(104) Mg4CuIn3 surface (P4/mmm, tetragonal) by r2SCAN meta-GGA -> surface energy σ 0.60 J m⁻²
CdNiF6 (R-3) by r2SCAN+U -> shear modulus μ 22 GPa, tensile modulus 55 GPa
(110) Na2Pd6B surface (Fm-3m, cubic) by r2SCAN meta-GGA -> workfunction 4.00 eV
La4CoNi (P21/m, monoclinic) by r2SCAN meta-GGA -> percentage of the positive CTE contribution offset by negative-Grüneisen modes at 300 K (r2SCAN) 12 %, r2SCAN full-QHA average linear CTE at 300 K 7.4 10⁻⁶/K, thermally induced film stress on silicon per unit temperature difference (from the r2SCAN expansion coefficient) 0.24 MPa/K
chalcopyrite LiAlTe2 by at 0 K, r2SCAN -> largest clamped electro-optic coefficient 2.54 pm/V, maximum clamped electro-optic figure of merit n³r 33.2 pm/V, largest clamped electro-optic figure of merit n³r/ε with ε along the field 4.34 pm/V
La2Pd2Al (Immm) by r2SCAN meta-GGA -> ΔEf -0.82 eV atom⁻¹
Sc5S6 (C2/m, monoclinic) by GGA-PBEsol -> bulk modulus B 89 GPa
Mn2Pd5Cu (Cmmm, orthorhombic), gap: HSE06 by r2SCAN, with independent particles -> film thickness required to reach an optical density of 3 at 193 nm 68 nm, 193 nm refractive index (RI) of the film 1.05, film k at 193 nm 1.66
BaMg2Cl6 (P-31m, trigonal) by Boltzmann equation in r2SCAN -> fractional contribution of intermode tunnelling to κph at T = 300 K from the phonon Boltzmann equation in r2SCAN 20.90 %, κL,max/κL,min at 300 K (r2SCAN, BTE) 1.54, lowest principal lattice thermal conductivity at 300 K from the phonon Boltzmann equation with r2SCAN force constants 0.86 W/(m·K), r2SCAN BTE mode-averaged phonon linewidth normalized by frequency at 300 K 5.66 %, Tr(κL)/3 (r2SCAN, T = 300 K) 1.17 W/(m·K)
Zr4SiC3 (Cmcm, orthorhombic) by r2SCAN, for the best-conducting or the mean polarisation (remark: above a zero of ε1 at 0.75 eV that is too damped to count) -> lowest plasmon energy for the electric field along the most conductive direction or averaged over directions 19.40 eV
wurtzite ZnO (P63mc, hexagonal) by r2SCANh -> calculated min. direct gap 2.15 eV, density 5.75 g cm⁻³, formation energy ΔEcp relative to the most competing phases -995 meV/atom; vs experiment: band gap = 3.35 eV (wurtzite, 300 K, direct), density = 5.66 g/cm³ (hexagonal)
garnet-type Sr3Y2Ge3O12 by HSE06 hybrid DFT -> average volume per atom 14.1 Å³ per atom
K3In4Bi4 (Immm), (100) surface by r2SCAN+rVV10 -> workfunction 3.11 eV
Ag2HgGeTe2S2 (C2, monoclinic) by r2SCAN meta-GGA -> bulk modulus B 43 GPa
ScAl2B6 (P6/mmm) by r2SCAN meta-GGA -> solar absorptance αs (flat surface) 44 %, T_vis (daylight, 10 nm thick film) 54 %, plasmonic FOM (−Re ε/Im ε) at 633 nm 0.44, reflectance R at λ = 633 nm 48 %, absolute reflectance anisotropy between polarizations at 633 nm 5 points, average interband ε2 from 800 to 2500 nm 20.3
ZnFeGaO4 (Imma, orthorhombic), gap: own, wavelength: 248, period: 100, width: 30, height: 150 by r2SCAN with the gap of VASP's r2SCAN, with independent particles -> 248 nm refractive index (RI) of the film 2.20, film k at 248 nm 0.98
BaCo3(P2O7)2 (P21/c) by r2SCAN+U -> mean free path at which the normalized cumulative κph reaches 0.5 at 300 K in r²SCAN+U BTE calculations 24.0 nm, Γ_4ph/Γ_total of heat-carrying phonons at 300 K (r2SCAN+U, BTE) 11.0 %, enhancement of lattice thermal conductivity by isotopic purification at 300 K (r2SCAN+U) 0.2 %
(10-2) ScTa3O9 surface (P21/m, monoclinic) by r2SCAN meta-GGA -> surface energy σ 0.87 J m⁻²
Cd2Si2AsP3 (C2) by an optimally tuned hybrid (PBE-based, with a spin-orbit correction) -> min. direct gap minus Eg (optimally tuned hybrid DFT) 0.00 eV
Ca3MgSe4 (Cmmm) by r2SCAN meta-GGA -> shear modulus μ 36 GPa, tensile modulus 89 GPa
AsTeSe2 (P1, triclinic) by rev-vdW-DF2 -> average volume per atom 29.8 Å³ per atom
TiTeSe (C2/m, monoclinic) by r2SCAN+D4 -> shear modulus μ 20 GPa, tensile modulus 48 GPa
CuAu2AsO4 (P1, triclinic) by HSE06 hybrid DFT -> net magnetization 0.00 μB/atom
SrLaZnRuO6 (Pc, monoclinic) by r2SCAN meta-GGA -> absorption length at 30.4 nm (TDDFT) 15.6 nm, absorption length at 58.4 nm (TDDFT) 7.8 nm, TDDFT reflectance at 30.4 nm 1.88 %, TDDFT reflectance at 58.4 nm 7.63 %